| crystal | space group | case | theory | effective mass of electrons [m0] |
|---|---|---|---|---|
| PtSrH$_4$ | Immm | +1.12% shear strain between [001] and [100] | r2SCAN | 0.30 |